First-principles data

With r²SCAN, we obtain for the (11-23) surface of MnAl5 (R-3c) a surface energy per unit area of 1.09 J/m^2. Calculations on BaSiO3 (P-1) with r²SCAN yield a net magnetic moment μ of 0.00 μ_B/atom. Calculations on the (010) surface of yttrium ruthenium rhodium boride YRu2RhB2 (Cmmm) with r²SCAN yield a surface energy per unit area of 2.13 J/m^2. Calculations on the calcium cobalt oxide Ca3Co2O7 (Cmc21) with HSE yield a calculated band-gap energy of 1.69 eV. Calculations on intermetallic CaRh (Pm-3m) with r²SCAN yield a ρ of 6.09 g cm⁻³, an energy above the lowest-energy combination of other phases of 134 meV per atom, a cohesive energy of the solid of 4.03 eV per atom and a density of states at the Fermi level of 0.53 per eV per atom. Calculations on the lead titanium oxide Pb2Ti3O8 (C2/m) with HSE06+D3 yield a calculated band-gap energy of 2.83 eV. With r²SCAN, we obtain for Hf4FeSn2 (I4/mcm) a G of 45 GPa and a Young's modulus (Y) of 115 GPa. Calculations on Sc2TeS (R3m) with r²SCAN yield an elongation of the equilibrium morphology of 1, a Wulff shape flatness of 1.044, a weighted surface energy γ̄ (Wulff shape) of 0.75 J/m^2, an E_f of a 5 nm nanoparticle of -1.585 eV per atom and an equilibrium crystal shape (ECS) sphericity Ψ of 0.90. Calculations on the platinum germanide Pt5Ge2 (P4/mmm) with r²SCAN yield a G of 68 GPa and a Young's modulus (Y) of 185 GPa. With r2SCAN+rVV10, we obtain for FeGe3S8F48 (C2/m) (remark: the magnetic order is undecided) a net magnetic moment μ of 0.07 μ_B/atom. Calculations on the (001) surface of Y4As3S (I4/mmm) with r²SCAN yield a surface energy per unit area of 0.75 J/m^2. Calculations on the (10-14) surface of pyrophanite (MnTiO3) (R-3) with r2SCAN+U+rVV10 yield a surface energy per unit area of 1.18 J/m^2. Calculations on the (0001) surface of tin antimonide Sn3Sb4 (R-3m) with RPBE yield a surface energy per unit area of 0.10 J/m^2. With r2SCAN+rVV10, we obtain for the (1-10) surface of SbTe2F6 (P-1) a surface energy per unit area of 0.18 J/m^2. Calculations on Y3AgN (Pnma) with r²SCAN yield a G of 44 GPa and a Young's modulus (Y) of 114 GPa. Calculations on the (121) surface of intermetallic Cu3Au2 (P4/m) with r²SCAN yield a ΔE_ads of undissociated H2O at the r²SCAN level of -0.40 eV. With HSE06+D3, we obtain for the cesium cadmium telluride Cs2CdTe2 (Ibam) a net magnetic moment μ of 0.00 μ_B/atom. Calculations on sodium metaborate (R-3c) with HSE yield a calculated band-gap energy of 6.04 eV. With evGW0, we obtain for Ru2SeS3 (P21) a calculated band-gap energy of 0.86 eV. Calculations on the potassium cadmium telluride K6CdTe4 (P63mc) with r2SCAN+rVV10 yield an enthalpy of formation of -1.15 eV per atom. With r2SCAN+U, we obtain for Bi7Cu16NbO32 (C2) a ρ of 8.05 g cm⁻³ and an energy above the lowest-energy combination of other phases of 42 meV per atom. With r²SCAN, we obtain for SrZnAsF (P4/nmm) a bulk modulus of 60 GPa. Calculations on V3Zn (Cmmm) with r²SCAN yield a ρ of 6.76 g cm⁻³, an energy above the lowest-energy combination of other phases of 8 meV per atom, a cohesive energy of the solid of 3.91 eV per atom and a density of states at the Fermi level of 0.89 per eV per atom. Calculations on the palladium antimonide Pd3Sb (Pmmn) with r²SCAN yield a net magnetic moment μ of 0.00 μ_B/atom.